Simulation summary

Task: estimate the PBEsol on HSE06 geometries result for a Ga vacancy (charge +3; 4.2 Å into the GaN from the interface at the N face (000-1) of GaN; nearest its centre are N at 0.7 Å, N at 1.6 Å and N at 1.7 Å) in a stack of Al₂O₃ on (0001)-oriented GaN (remark: atoms' shifts narrowly missed their lab check; one small model of the interface; the glass has partly ordered; atoms move off their sites).
Answer: initial-state Ga 2p binding-energy shift caused by the defect (one atom 3.4 Å from the defect's centre, the lower in value of 2 sorts there) 1.14 eV, initial-state Ga 2p binding-energy shift caused by the defect (mean over 2 atoms 3.4 Å from the defect's centre, the higher in value of 2 sorts there) 1.52 eV and initial-state Ga 2p binding-energy shift caused by the defect (one atom 3.5 Å from the defect's centre) 1.67 eV

Q: What does PBEsol on r2SCAN geometries give for the point defect Cd_C in tantalum monocarbide (TaC) (Fm-3m, No. 225) (chemical-potential range limited by precipitation of the pure elements or by vacancies forming spontaneously, without other compounds as competing phases) (remark: not checked against measurements)?
A: The solution energy (Ta-rich, Cd from bulk Cd) is 6.77 eV and the solution energy (C-rich, Cd from bulk Cd) is 7.20 eV.

Task: estimate the harmonic transition-state theory on RPBE//rev-vdW-DF2 result for CH₃CH(CH₃)OH* → CH₃CH(CH₂)OH* + H* on Ir(111) already carrying 7.8 × 10¹⁴ CO/cm² (supercell area of 1.03 nm²) (remark: the layer rearranges into a higher form than its reference, and a lower one may exist; may be too fast, as any rise to the separated fragments isn't counted).
Answer: log10 of the reaction probability per collision from the gas (300 °C, if the layer doesn't block it) -25.9

Task: estimate the harmonic transition-state theory on optB88-vdW//rev-vdW-DF2 result for *CH₃CH(CH₃)OH → *CH₃CH(CH₃)O + *H on Mo(110) predosed with chlorine to 8.0 atoms nm⁻² (supercell area of 1.12 nm²) (remark: the same calculation in rev-vdW-DF2 missed its lab check on clean surfaces' barriers; the layer rearranges into a higher form than its reference, and a lower one may exist; may be too fast, as any rise to the separated fragments isn't counted).
Answer: log10 of the forward rate constant in s⁻¹ (200 °C) 6.2, log10 of the forward rate constant in s⁻¹ (300 °C) 7.3 and log10 of the forward rate constant in s⁻¹ (400 °C) 8.2

Task: estimate the RPBE result for Pb substituting for Al at the Σ9 (221)[1-10] symmetric tilt grain boundary in fcc Al (1 Pb atom per 0.48 nm² of GB, loaded normal to the GB at 0 K, lateral dimensions fixed, 80-site bicrystal, minimum width 5.6 Å, GB spacing 14 Å, strain relative to the clean bicrystal length, tension positive) (remark: not fully relaxed).
Answer: normal stress (at 15.75% strain) 4.2 GPa and normal stress (at 18% strain) 4.1 GPa

Task: estimate the r2SCAN + transition-state theory with a kT/h prefactor result for missing O atom near the interface of an Al₂O₃ film on Si(001) (6.7 Å into the amorphous Al2O3 from interface 1, the upper (001) face of Si against Al2O3, total charge +1, reaction: H in the O vacancy → the vacancy + H on a nearby anion) (remark: one path at one site in one model; not checked against measurements).
Answer: log10 of the zero-point-corrected forward rate per second (at 125 °C) -15.9 and log10 of the zero-point-corrected forward rate per second (at 400 °C) -3.9

Task: estimate the PBE0-D3(BJ)/SMD//B3LYP-D4 result for the aqueous cleavage of the Zn-O bond of Zn(OH)(H2O)2-OZn(OH)(H2O)2 (a cluster model of an oxide of In, Ga, Zn or Sn, such as IGZO or ITO) by two HF (route starting with metal binding of the new group, in 1 M pre-associated etchant with 3 extra explicit solvent waters) (remark: this method missed its lab check; includes the metal's uptake of water; the metal may hold too few waters; forms with a further bridge, which can be much lower, were left out).
Answer: Gibbs energy of the reactant complex relative to the separated reactants (25 °C) -58.9 kJ/mol, Gibbs energy of the first transition state relative to the separated reactants (Zn-F forms, 25 °C) -38.8 kJ/mol, Gibbs energy of the second transition state relative to the separated reactants (Zn-F forms, 25 °C) -38.5 kJ/mol, Gibbs energy of the second intermediate relative to the separated reactants (with the bond whole and a new group other than water on the metal, 25 °C) -65.3 kJ/mol and Gibbs energy of the third transition state relative to the separated reactants (H transfer, 25 °C) -54.0 kJ/mol

Q: What does optB88-vdW//rev-vdW-DF2 give for RhO(CH₂CHCHCH₂)* dissociation into RhO* and CH₂CHCHCH₂* on Rh(100) (remark: the same calculation in rev-vdW-DF2 missed its lab check)?
A: The activation barrier from the adsorbed reactant is 0.42 eV.